compound	space group	case	functional	remark	result
a single Rh adatom at a B step (with a triangular microfacet), with Cu in every second site of its edge, of Rh(111)	-	-	DFT-PBEsol	the same calculation in r2SCAN+rVV10 missed its lab check on barriers; the adatom is metastable, as it's lower once it enters or rearranges the surface; the added element's arrangement is assumed	diffusion barrier for hops on the terrace above the step 0.215 eV; energy barrier for hops parallel to the step, at its lower edge 0.628 eV; activation energy for hopping down over the step edge, starting at the upper edge 1.026 eV; Ehrlich–Schwoebel barrier for hopping (step-descent saddle energy minus terrace saddle energy) 0.762 eV; E_ex for descent of the step (from the upper edge) 0.144 eV; Ehrlich–Schwoebel barrier for exchange (step-descent saddle energy minus terrace saddle energy) -0.119 eV
gaseous Zn(OAc)2	-	name: bis(acetato)zinc	binary-encounter-Bethe (BEB) theory on Hartree-Fock orbitals with an ωB97M-V threshold	not checked against measurements	⟨σ_ion v⟩ for Maxwellian electrons at kT_e = 2 eV 2.1e-16 m³/s; ⟨σ_ion v⟩ for Maxwellian electrons at kT_e = 3 eV 2e-15 m³/s; ⟨σ_ion v⟩ for Maxwellian electrons at kT_e = 5 eV 1.5e-14 m³/s; ⟨σ_ion v⟩ for Maxwellian electrons at kT_e = 10 eV 8.9e-14 m³/s
the gas-phase dissociative ionization e⁻ + CoH2Cl → CoHCl + H⁺ + 2 e⁻	-	-	CCSD(T)//ωB97X-D3(BJ)	not checked against measurements; some of this molecule's thresholds have a large triples correction; a ground state's spin is unsure; a species has a lower, rearranged form	thermochemical threshold at 0 K 14.63 eV
bare TiN(100) slab	-	reaction SiPh(OMe)3 → C9H13O3Si* + H* (by C-H scission, with the H going to the surface's N; SiPh(OMe)3 = trimethoxy(phenyl)silane), 1.16 nm² surface unit cell	RPBE//r2SCAN+rVV10	r2SCAN+rVV10 missed its lab check on barriers	TS energy relative to separated reactants 1.97 eV
HfH⁺ formation from gaseous HfHF⁺ by neutral loss of F	-	-	ωB97M-V//ωB97X-D3(BJ)	not checked against measurements; spin-contaminated	fragmentation energy at 0 K 6.31 eV
Ti2N	P42/mnm	interstitial C, most stable site, C taken from CH4 with release of H2	RPBE on rescaled r2SCAN geometries	not checked against measurements; the lowest interstitial has a host atom off its site, which may take a high barrier to reach; in the undisturbed crystal it would dissolve less, bind to vacancies much more strongly and perhaps move faster	energy of solution ΔE_sol (ZPE not included) 1.04 eV; zero-point-corrected dissolution energy (zero-point term from r²SCAN) 0.50 eV
amorphous TiO2 with 4.1 OH per nm²	-	reaction O-H* + HfCl4 → O-HfCl3* + HCl at a full inhibitor layer of butylphosphonic acid (bound by BuPO3H2 + OH* → PC4H10O3* + H2O; 3.4 per nm²), 1.46 nm² cell, gas at 10 Pa	transition-state theory on ωB97M-V//r2SCAN+rVV10	not checked against measurements; a surface atom is drawn up, over an unknown barrier; from a constrained structure, not a true saddle; one patch of a glass that a learned potential made; with estimated vibrations	log10 of the first-order rate constant for reaction of the adsorbed species, in s⁻¹, at 250 °C -20.3
hydroxylated monoclinic ZrO2 (-111) surface with a bridging OH density of 4.5 nm⁻²	-	reaction C4H9S* + H2O → BuSH + OH* at a full inhibitor layer of butanethiol (bound by BuSH + OH* → C4H9S* + H2O; 3.0 per nm²), 1.33 nm² surface unit cell	HSE06-D3(BJ)//r2SCAN+rVV10	r2SCAN+rVV10 missed its lab check on layers' densities and losses	reaction barrier from the adsorbed state 0.78 eV; TS energy relative to separated reactants -0.08 eV; ΔE_rxn (separated reactants → adsorbed products) -0.25 eV; reaction energy from the separated reactants to the separated products 0.90 eV; desorption energy of the gaseous by-product 1.15 eV
dissociative electron ionisation of an isolated SnF(OH)2 molecule into Sn(OH)2⁺, atomic fluorine and 2 outgoing electrons	-	-	CCSD(T)//ωB97X-D3(BJ)	not checked against measurements	thermochemical threshold at 0 K 12.43 eV
Si–Si bond scission in Si(SiH3)F2-SiH3 (Si cluster model) by aqueous F⁻ in the presence of NH4⁺	-	microsolvated by 3 additional H2O, c(preassociated etchant) = 1 mol/L, associative path	DLPNO-CCSD(T)/CBS//B3LYP-D4 plus ωB97M-V/SMD solvation	this method missed its lab check; no saddle was found, so a constrained structure stands in for it	Gibbs free energy of the first transition state (Si-F bond formation) relative to the separated reactants at 25 °C 30.2 kJ/mol
amorphous indium gallium zinc oxide with an atomic ratio of In:Ga:Zn = 2:2:1	-	In atom (bonded to 6 O; 3.60 Å from the defect) at interstitial H (charge +1; as a hydroxyl; nearest metals In at 2.3 Å, In at 2.6 Å, In at 2.7 Å, In at 2.7 Å and Ga at 3.0 Å)	DFT-r2SCAN	such values missed their lab check, which had only other elements; a learned potential made the glass; includes a lasting rearrangement of the glass	C_Q (e²qQ/h) of ¹¹⁵In -193 MHz; EFG asymmetry parameter η 0.84
dissociative attachment of a free electron to VOF (gas phase, products VO⁻ and F)	-	-	B2GP-PLYP-D3(BJ)//ωB97X-D3(BJ)	not checked against measurements; spin-contaminated	thermochemical threshold at 0 K 4.70 eV
F adsorbed on clean Al(111), coverage 4.8 nm⁻²	-	surface unit cell of 0.83 nm²	rev-vdW-DF2//r2SCAN+rVV10	a rebuilt layer, which a real surface needn't reach; r2SCAN+rVV10 missed its lab check on level shifts	φ 4.72 eV; ΔΦ relative to the unmodified surface 0.48 eV
conversion of Si(CH3)(NH2)2(NHSiH3) and H2O to Si(OH)(CH3)(NH2)2 and SiH3(NH2) in an aqueous medium	-	1 M undissociated species in pure water, implicit solvent only	r2SCAN-D4/SMD//B3LYP-D4	checked against only a few measurements	Gibbs free energy of reaction at 25 °C -43.2 kJ/mol
wurtzite BeO	P63mc	B on Be's site, charge -1, B relaxed off the site, no free-carrier scattering, 1e20 defects/cm³	HSE06 (partly with r2SCAN force constants) + T-matrix and Boltzmann transport	the same calculation in r2SCAN missed its lab check on dopants that give free carriers; the defect's scattering is probably a little low	average inverse relaxation time for phonon-defect scattering at 3 THz 5.3 ns⁻¹; average inverse relaxation time for phonon-defect scattering at 4 THz 31 ns⁻¹; average inverse relaxation time for phonon-defect scattering at 6 THz 170 ns⁻¹; average inverse relaxation time for phonon-defect scattering at 8 THz 130 ns⁻¹; average inverse relaxation time for phonon-defect scattering at 12 THz 150 ns⁻¹; average inverse relaxation time for phonon-defect scattering at 16 THz 160 ns⁻¹
Al2SiO5 glass	-	one H2O molecule, most stable site in a single supercell, center 1.87 Å from the nearest unperturbed host atom, shortest guest–host distance d(H–O) = 1.39 Å	rev-vdW-DF2 on r2SCAN+rVV10 geometries	not checked against measurements; a learned potential made the glass; for the intact gas, which may also react with the glass	energy of solution from the gas phase (negative if energetically favourable) -1.28 eV
MFM capacitor at V = 0 (film: Pca21 Hf0.5Zr0.5O2 (111), both electrodes: Ru (0001))	-	6 cation planes thick, ordered alloy, hcp Ru strained to fit the film, abrupt single-domain model, polarization counted from cubic fluorite, polarized from bottom to top, with one added O atom in the top electrode, one per 45 Å², neutral cell	PBEsol on r2SCAN+rVV10 geometries	not checked against measurements	formation energy of the added O (relative to O2 at 0 K, uncorrected) 0.10 eV
an isolated pair of neutral Os and Bi atoms	-	lowest electronic state found, the interaction energy over the bare nuclei's repulsion	scalar-relativistic r2SCAN	not checked against measurements	ratio of the interatomic potential to the unscreened nuclear Coulomb repulsion at 1 Å 0.00415; ratio of the interatomic potential to the unscreened nuclear Coulomb repulsion at 1.1 Å 0.00293
gas-phase dissociation IrCp(CO)(SMe2) → Ir(CO)(SMe2) + Cp	-	-	r2SCAN-D4//ωB97X-D3(BJ)	not checked against measurements	0 K bond dissociation energy 3.51 eV
the gas-phase dissociation C2F5CN → CF3CFCN + F	-	parent molecule: pentafluoropropionitrile	r2SCAN-D4//ωB97X-D3(BJ)	not checked against measurements	0 K bond dissociation energy 4.30 eV
gaseous Rh(CH2CHCHCH2)(SiH3)	-	-	ωB97X-D3(BJ)	-	electric dipole moment 1.38 D
orthorhombic Sc3Cu4Si4	Immm, #71	relaxed using the r2SCAN functional, a the shortest axis and c the longest	LAK	-	ρ₀λ product along a (constant mean free path approximation) 21.5 ×10⁻¹⁶ Ω m²; ρλ along the b axis at constant λ 25.2 ×10⁻¹⁶ Ω m²; ρ₀λ product along c (constant mean free path approximation) 49.9 ×10⁻¹⁶ Ω m²; ratio λ/⟨σ⟩ of mean free path to direction-averaged conductivity (constant λ) 28.3 ×10⁻¹⁶ Ω m²
gaseous GaC4H12NO in the saturated vapor over solid Ga2(C2H6NO)2(Me)4 (C2H6NO has SMILES CN(C)[O-])	-	molecular crystal, space group P21/c, Z = 2 in the primitive cell	rev-vdW-DF2	this method missed its lab check on differences between like compounds; melting and decomposition are ignored; this method overstates metal-organics' vapor pressures, on average over tenfold; this functional's sublimation energies depend on the pseudopotentials	vapour-phase mole fraction at the temperature where the vapour pressure reaches 1 Torr 0.00070
w-Ga0.75Sc0.25N:Y with Y at 12.5% of cation sites	-	zero stress, single Ga30Sc12Y6N48 SQS, lowest-energy unconstrained switching path found, 48 f.u. reversed	DFT-PBEsol	not checked against measurements	ferroelectric switching barrier 64.4 meV per formula unit